Simulation summary

TaRuBa₂O₆ (Fm3̄m, #225) was studied in MACE-MPA-0 (machine-learned potential) (remark: without LO-TO splitting), where its highest optical phonon frequency at Γ equals 721 cm^-1. InAlN2 (R-3m) was studied in DFT-LDA, where its elastic stiffness c33 equals 497.2 GPa, its elastic stiffness c44 equals 128.5 GPa, its Poisson's ratio (Voigt–Reuss–Hill average) equals 0.240, its polycrystalline P-wave velocity equals 7.753 km s⁻¹, its speed of sound (shear waves, polycrystal) equals 4.532 km s⁻¹ and its Debye temperature ΘD from the average sound velocity equals 691.4 K.